With the study of adsorption in HSE06 (starting from r2SCAN's structures), we obtain for the (010) surface of AgFeSe2 (Ibam) an energy of adsorption of CO from the Heyd–Scuseria–Ernzerhof (HSE06) functional of -0.01 eV.

Calculations on hexagonal lanthanum platinum boride LaPt₂B (P6₂22, #180) with r2SCAN meta-GGA yield a crystal density of 12.63 g/cm³, an energy above the lowest-energy combination of other phases of -14 meV atom⁻¹, an E_coh of 6.38 eV atom⁻¹ and a DOS(EF) of 0.26 per eV per atom.